{"formula": "CoFe6", "sg": "C2/m, #12", "case": "biaxially strained by +1.6% in the (001) plane", "xc": "DFT-PBE", "maximum first-shell Fe–neighbour separation r_max [Å]": 2.507, "strain along the (001) plane normal [%]": -1.021}
{"formula": "ZrMoS4", "sg": "Cm", "xc": "r²SCAN+D3(BJ)", "atomic volume [Å³ per atom]": 20}
{"formula": "VNb2Mo3S12", "case": "2D sheet", "xc": "GFN1-xTB (tight binding)", "electronic DOS in a window of about ±0.2 eV centered on the Fermi energy [states/eV per atom]": 0.819}
{"formula": "MoTaSnSe6", "sg": "P3m1, #156", "xc": "rev-vdW-DF2", "density [g/cm3]": 7.070, "mean NN distance [Å]": 2.629, "lattice constant a [Å]": 3.575, "unit-cell edge length c [Å]": 18.45, "⟨d_NN⟩ (Ta site, 6-fold coordination) [Å]": 2.624}
{"formula": "NbTaN2", "sg": "P-6m2, #187", "case": "biaxially strained by -1.2% in the (0001) plane", "xc": "DFT-PBEsol", "calculated band gap [eV]": 0.0}
{"formula": "CuHf", "sg": "Pm-3m", "xc": "revPBE", "remark": "doubtful", "electronic DOS in a window of about ±0.2 eV centered on the Fermi energy [states/eV per atom]": 1.032}
{"formula": "Sr2MgB2O6", "sg": "C2/m", "xc": "WC", "remark": "doubtful", "orientationally averaged effective hole mass (harmonic average) [m₀]": 2.442}
{"formula": "PbCdCs2Br6", "sg": "P4/mmm, #123", "xc": "HSE06@PBE", "calculated band gap [eV]": 1.4}
{"formula": "TaWS4", "sg": "P-3m1, #164", "xc": "PBE+D3(BJ)", "atomic volume [Å³ per atom]": 18}
{"formula": "Co5Ge2Si3", "sg": "C2/m, #12", "case": "biaxially strained by +1.5% in the (001) plane", "xc": "DFT-PBEsol", "electronic DOS in a window of about ±0.2 eV centered on the Fermi energy [states/eV per atom]": 0.527, "spin polarization near E_F [%]": 4.52, "largest single-site spin moment (m_max) [μB]": 0.577, "energy relative to the unstrained structure [meV/atom]": 2.797, "half-trace of the in-plane stress tensor (compression negative) [GPa]": 2.896}
{"formula": "TiSnPb2O6", "sg": "Amm2, #38", "xc": "PW91", "CBM effective mass [m₀]": 0.49}
{"formula": "GaAl2P3", "sg": "Cm", "case": "+1.5% uniaxial strain along [001]", "xc": "CHGNet 0.3.0 (machine-learned potential)", "energy relative to the unstrained structure [meV/atom]": 0.736, "stress along the uniaxial loading direction (positive for tension) [GPa]": 0.737}